{"formula": "inverse spinel cadmium orthostannate", "sg": "Imma", "xc": "mBJ", "computed band gap Eg [eV]": 2.28}
{"formula": "LiCdC12", "sg": "P6/mmm", "case": "Pb substituting for Cd, 1 in 4", "xc": "vdW-DF-cx", "remark": "doubtful: it includes the strain energy of another functional's geometry", "substitutional energy [eV]": 1.06}
{"formula": "monoclinic ordered In₀.₇₅Ga₀.₂₅Sb(010)", "sg": "Cm", "case": "9.3 Å film", "xc": "PBE", "specific surface energy [J/m2]": 0.35}
{"formula": "monoclinic indium gallium aluminum antimonide (InGa₄Al₂Sb₇)", "sg": "Cm", "case": "V_Sb⁰ (site 7 of 7), 42-atom cell", "xc": "PBEsol", "mean radial displacement of the defect's first coordination shell (positive outward) [angstrom]": -0.495, "largest atomic shift in the host crystal [angstrom]": 0.888}
{"formula": "LaYAl2O6", "sg": "Imm2", "case": "neutral O vacancy (site 2 of 3), 60-atom cell, from the pure elements", "xc": "MACE-MPA-0 (machine-learned potential)", "formation enthalpy [eV]": 5.70}
{"formula": "trigonal GeSiCSn(112̄0)", "sg": "P3m1", "case": "7.5 Å film", "xc": "PBE", "IP [eV]": 4.54}
{"formula": "TiVP2Te6", "sg": "C2", "case": "sheet, 1 layer", "xc": "rVV10", "mean nearest-neighbor separation [angstrom]": 2.565, "z_max − z_min of the atomic positions [angstrom]": 3.650, "cell length a [angstrom]": 6.996, "cell parameter along the b axis [angstrom]": 11.80}
{"formula": "GeAs", "case": "sheet", "xc": "LDA", "IP [eV]": 5.47}
{"formula": "trigonal indium aluminum nitride (In₅AlN₆)", "sg": "P3m1", "case": "V_In⁰ (site 1 of 5), 36-atom cell", "xc": "PBEsol", "computed occupied-unoccupied gap [eV]": 0.000}
{"formula": "B2 MnNi(110)", "sg": "Pm3̄m", "case": "4.1 Å film", "xc": "r2SCAN", "remark": "doubtful: it includes the strain energy of another functional's geometry", "specific surface energy [J/m2]": 1.97}
{"formula": "Pt2GeSi", "case": "(100) film, about 7 Å thick (on the ordered crystal's own axes), with Sn for the outermost Ge", "xc": "LDA", "workfunction [eV]": 4.93}
{"formula": "orthorhombic TaW₂ intermetallic", "sg": "Fmmm", "case": "(001) face, 13.6 Å film", "xc": "PBE", "mean nearest-neighbor separation [angstrom]": 2.736, "vertical distance between the film's topmost and bottommost nuclei [angstrom]": 11.27, "minimum atomic pair distance r_min [angstrom]": 2.722}